MACE-MPA-0 (machine-learned potential) predicts that CIn$_2$NV$_4$ in P$\bar{3}$m1, no. 164 (remark: without LO-TO splitting) has an ω$_{max}$(Γ) of 533 cm⁻¹.

rev-vdW-DF2 gives a $\mathrm{Ir_{Hf}}$ center in Co$_2$HfSi$_2$ in I4/mmm, no. 139 (doped with 11.1% iridium) a DOS near E$_F$ (about ±0.4 eV) of 0.553 states/eV per atom.

HISS+SOC predicts that AcLaS$_4$(010) in Cm, no. 8 (12.9-Å-thick slab) has an electron affinity (EA) of 2.21 eV.

r²SCAN+rVV10 gives alpha-Sr2VO4 in I4/mmm a net magnetization of 0.14 μ_B/atom.

DFT (PBEsol) predicts that tetragonal UFeAs₂ in P4/nmm has an a-axis length of 3.929 Å, a lattice parameter c of 8.596 Å, a mass per unit volume of 11.10 g/cm3, a mean NN distance of 2.605 Å and a smallest interatomic separation of 2.387 Å.

MS1 predicts that W substituting for Sn in rock-salt SnSe in Fm-3m (1 in 16) (remark: doubtful: it includes the strain energy of another functional's geometry) has a substitution energy E$_{sub}$ of 3.55 eV.

PET-OMat-S (machine-learned potential) predicts that a neutral $\mathrm{Ga_{As}}$ center (next to 1 Ga and 5 In) in As$_2$Ga$_3$In$_4$Sb$_5$ in P1, no. 1 (28-site supercell, all Δμ = 0 relative to the elemental phases) has a formation energy of 0.23 eV.

DFT (PBEsol) gives a (010)-oriented film of Nb$_3$Pd (~9 Å thick ({110} of the parent cubic lattice), outermost Nb replaced by Zr) a mean NN distance of 2.749 Å, a distance between the outermost atomic planes of 7.082 Å and a separation between a replacement atom and the closest atom in the rest of the thin film of 2.688 Å.